According to r2SCAN meta-GGA, a substitutional praseodymium impurity at the manganese site (PrMn) in MnZnO3 [R32] (1 in every 8 substituted) has a net spin moment of the cell of 2 μB and a largest spin moment on one atom of 2.428 μB.
According to r²SCAN+D3(BJ), F substituting for O (next to 1 Hf and 1 Zr) in Ba2HfZrO6 [P4/mmm] (16.7% F) (remark: doubtful: the moment doesn't fit the electron count, so bands are partly filled on this k-mesh) has a net spin moment of the cell of 0.833 μB and a largest spin moment on one atom of 0.225 μB.